Simulation summary

- tetragonal Pt5Cu in I4/mmm, No. 139: DFT-PBEsol shear modulus μ 81 GPa, Young's modulus E 222 GPa
- NiPdO3 in P21/c: DFT-r2SCAN shear modulus μ 96 GPa, Young's modulus E 252 GPa
- Ti2Bi in I4/mmm, no spin: r²SCAN+rVV10 shear modulus μ 28.5 GPa, Young's modulus E 77.7 GPa
- monoclinic Cs2ZnHf5N8 in P2/m, No. 10: DFT-r2SCAN shear modulus μ 79 GPa, Young's modulus E 203 GPa
- hexagonal Hf5Sn2N4 in P-6m2, No. 187: DFT-r2SCAN shear modulus μ 103 GPa, Young's modulus E 257 GPa
- monoclinic W3Al2Si4 in C2, No. 5: DFT-r2SCAN shear modulus μ 155 GPa, Young's modulus E 376 GPa
- monoclinic W3Ni4Pt2 in P21/m, No. 11: DFT-r2SCAN shear modulus μ 106 GPa, Young's modulus E 283 GPa
- hexagonal FeW7Se16 in P-6m2, No. 187: DFT-r2SCAN shear modulus μ 23 GPa, Young's modulus E 56 GPa
- monoclinic CaCo3As8O16 in P2, No. 3: r²SCAN+U shear modulus μ 22 GPa, Young's modulus E 58 GPa
- triclinic NiPtO3 in P-1, No. 2: r²SCAN+U shear modulus μ 93 GPa, Young's modulus E 245 GPa
- Hg2PdAu2F18 in P-3: r²SCAN+rVV10 shear modulus μ 7 GPa, Young's modulus E 19 GPa
- Ba2InBi2F in P212121: r²SCAN+rVV10 shear modulus μ 16 GPa, Young's modulus E 42 GPa